crystal  space group  case  functional  remark  on-site force constant of Y along the softest direction [eV/Å²]  intermediate principal on-site spring constant k_mid of yttrium [eV/Å²]  Y self-force constant along the stiffest principal axis [eV/Å²]
rhombohedral zinc indium gallium oxide ZnInGaO4  R3m  Y(Zn), ordered model, charge +1  hybrid DFT (HSE06)  its small supercell probably lowers the symmetry  19.2  19.2  21.8